Formula & Theory & Fine-structure parameter D [MHz] & Rhombic ZFS parameter [MHz] \\
\hline
NV⁻ in 3C-SiC with back Sn & VASP (PBE) & 1524 & 43.5 \\